DFT results

1. Ga in Cmce, (010) surface, 15.5 Å film: DFT (PBE) surface energy per unit area 0.8 J/m² [lab value: Ga (Cmce): mean surface energy = 0.767 J/m² (283 to 293 K)]
2. SnCSi(112̄0) surface in P3m1, 7.3 Å film: DFT (PBEsol) surface energy per unit area 1.6 J/m²
3. TaNb₂CN₂(001) surface in Immm, 9.4 Å film: DFT (PBEsol) surface energy per unit area 2.0 J/m²
4. Cr3B4 in Immm, (100) surface, 7.2 Å film: r2SCAN meta-GGA (remark: doubtful: it includes the strain energy of another functional's geometry) surface energy per unit area 3.8 J/m²